{"formula": "Ni substituting for Si at the coincidence interface of Pnma NiSi(010) with Ta-terminated WC-type TaN(0001)", "case": "single antisite per 1.42 nm², domain-matched 5:19 in surface cells, rotated 7.4°, residual strain of 3.5% and -3% in the TaN", "xc": "r2SCAN meta-GGA", "remark": "not checked against measurements; an idealized interface, with no sites tried inside the TaN; the host has moments that may be an artifact; the conductor would break within itself first", "free-surface segregation energy of an antisite atom in NiSi, segregated to the NiSi fracture surface (negative if bound) [eV]": -1.74}
{"formula": "Ni substituting for Si at the coincidence interface of Pnma NiSi(010) with two sheets of graphene", "case": "one antisite atom every 1.13 nm², supercell of 4:21 surface cells, 12.6° in-plane rotation, 2.4% and 1% strain on the graphene side", "xc": "r2SCAN+rVV10", "remark": "not checked against measurements; an idealized interface, with no sites tried inside the graphene", "free-surface segregation energy of an antisite atom in NiSi, segregated to the NiSi fracture surface (negative if bound) [eV]": -1.29}